DFT results

| crystal | case | method | remark | solute binding energy at the most stable site relative to a substitutional site in bulk Mo, negative if bound [eV] |
|---|---|---|---|---|
| Zn at the Σ5 (001) twist boundary in body-centred cubic Mo | 1 solute atom per 0.99 nm² | DFT (r2SCAN) | this method missed its lab check | -0.56 |
| tantalum at the coincidence-lattice interface of molybdenum (110) with the titanium-terminated (111) face of TiN | Γ = 1/0.98 atoms/nm², 14:13 interface supercell, twisted by 0.8°, TiN lattice strained 0.2% and -2.7% | RPBE | not checked against measurements; an idealized interface, with no sites tried inside the TiN | 0.08 |